Computed values

[r2SCAN+rVV10] IrTa₂Te₆ (C2/m): worst-axis resistivity scaling figure of merit ρ0 × λ = 75.6 ×10⁻¹⁶ Ω m²
[r2SCAN+rVV10] Y4BCl5 (C2/m): worst-axis resistivity scaling figure of merit ρ0 × λ = 188 ×10⁻¹⁶ Ω m²